Rh at the Σ3 (111)[1-10] symmetric tilt grain boundary in bcc Mo, substituting on the most compressed Mo site, one solute atom per 0.69 nm² by r²SCAN (remark: this method missed its lab check) => impurity segregation energy with respect to the substitutional position in bulk Mo (negative = attractive) -1.39 eV